{"formula": "c-BN", "case": "Ag interstitial (Ag_i)", "xc": "hybrid DFT (HSE06)", "distance between Ag and its nearest neighbor N in the +2 charge state [angstrom]": 1.83}